Simulation summary

Compound, System, Functional, Remark, Thermodynamically stable charge state across the entire band gap of Si [e]
regular Si-Si bond with added H and Cl near the interface of SiO2 on Si(001) (model 2), 1.9 Å from interface 1 on the Si side, TASK, one site in one model; shallow levels aren't counted, 0.00